DFT results

Within r2SCAN meta-GGA, Au7In2SnBi2 (C2/m) is found to have an EFG Vzz (Bi) of 14.8 ×10²¹ V/m², an asymmetry parameter of the electric field gradient at Bi of 0.19, an abs(CQ) for Bi of 151 MHz and a maximum bismuth nuclear quadrupole resonance (NQR) frequency of 25.1 MHz.
Cd1 In6 K1 (P4/mmm, tetragonal) was studied in r2SCAN meta-GGA, where its ⟨q_Bader⟩(K) equals 0.78 e, its ⟨q_Bader⟩(Cd) equals -0.21 e and its ⟨q_Bader⟩(In) equals -0.09 e.
Within r2SCAN meta-GGA, In7 Pd5 Sr1 (Imm2, orthorhombic) is found to have an average atomic basin volume of strontium from Bader analysis of 18.7 Å3, an average atomic basin volume of palladium from Bader analysis of 20.0 Å3 and an average atomic basin volume of indium from Bader analysis of 20.6 Å3.
Ag1 In2 Sb1 Te2 (Cmc2_1, orthorhombic) was studied in r2SCAN+rVV10, where its shear modulus μ equals 13.8 GPa, its Young's modulus (Y) equals 37.0 GPa, its Poisson's ratio (μ) equals 0.34, its mass density equals 5.78 g/cm3, its bulk modulus (K) equals 39.7 GPa and its A^U equals 0.35.
Ca1 Ce2 Rb2 Se6 (C2/m, monoclinic) was studied in r2SCAN+rVV10, where its ⟨q_Bader⟩(Rb) equals 0.81 e, its ⟨q_Bader⟩(Ca) equals 1.50 e, its ⟨q_Bader⟩(Ce) equals 1.86 e and its ⟨q_Bader⟩(Se) equals -1.14 e.
Al5 Cu1 La1 Ni1 (Imm2, orthorhombic) was studied in r2SCAN meta-GGA, where its abs(CQ) for Ni equals 7.74 MHz, its maximum nickel nuclear quadrupole resonance (NQR) frequency equals 4.22 MHz, its EFG Vzz (Cu) equals 1.16 ×10²¹ V/m², its asymmetry parameter of the electric field gradient at Cu equals 0.30, its abs(CQ) for Cu equals 6.18 MHz and its maximum copper nuclear quadrupole resonance (NQR) frequency equals 3.13 MHz.
Cl4 I1 Tl1 (Fddd, orthorhombic) was studied in r2SCAN+SOC, where its valence-band spin splitting Δv equals 0.00 meV, its valence-band spin-splitting coefficient α equals 0.00 eV Å, its spin splitting ΔCB equals 0.00 meV and its coefficient α of the linear-in-k spin splitting in the conduction band equals 0.00 eV Å.
Cs2 Mn1 Nb1 Se4 (Fddd, orthorhombic) was studied in r2SCAN+rVV10, where its Mn magnetic moment equals 3.94 Bohr magnetons and its Nb magnetic moment equals -0.26 Bohr magnetons.
Within r2SCAN+rVV10, Cu1 Pu1 S2 Se1 Tl1 (P2_1/m, monoclinic) is found to have a μ0M of 0.32 T and a spin polarization at the Fermi level of 66 %.
Within r2SCAN meta-GGA, B1 Br2 O3 Rb1 Zn2 (R32, rhombohedral) is found to have a ⟨q_Bader⟩(Rb) of 0.85 e, a ⟨q_Bader⟩(Zn) of 1.30 e, a ⟨q_Bader⟩(B) of 2.42 e, a ⟨q_Bader⟩(O) of -1.49 e and a ⟨q_Bader⟩(Br) of -0.70 e.
Within r2SCAN+rVV10, I6 K1 Na2 Tl3 (C2/m, monoclinic) is found to have an average atomic basin volume of potassium from Bader analysis of 21.7 Å3, an average atomic basin volume of sodium from Bader analysis of 10.7 Å3, an average atomic basin volume of thallium from Bader analysis of 33.9 Å3 and an average atomic basin volume of iodine from Bader analysis of 54.2 Å3.
Ga5 Ir6 Sc1 (Immm, orthorhombic) was studied in r2SCAN meta-GGA, where its CIELAB lightness L* equals 73, its CIELAB red-green coordinate a* equals 2, its colour coordinate b* equals 1 and its CIELAB chroma C* equals 3.
B2 Fe1 Hf2 (Cmmm, orthorhombic) was studied in r2SCAN meta-GGA, where its Fermi-level DOS projected onto Hf 5d orbitals (per eV per Hf atom) equals 0.44, its Fermi-level DOS projected onto Fe 3d orbitals (per eV per Fe atom) equals 0.82 and its Fermi-level DOS projected onto B 2p orbitals (per eV per B atom) equals 0.12.
CaNiAs (P63/mmc) was studied in r2SCAN meta-GGA, where its free-carrier plasma energy without interband screening equals 4.53 eV, its smallest principal Drude plasma energy ħω_p equals 1.65 eV, its energy of the lowest-lying plasmon equals 2.96 eV, its photon-energy span of the clear window above the plasmon equals 0.00 eV, its −ε1/ε2 at 633 nm equals 0.37 and its solar absorptivity of the opaque material equals 49 %.
Ba2 O4 Sc1 (I4/mmm, tetragonal) was studied in r2SCAN meta-GGA, where its bulk elastic modulus equals 96 GPa.
Within r2SCAN meta-GGA, Y5Sc4Ir4 (I4/m) is found to have a stiffness coefficient c16 of -5.1 GPa.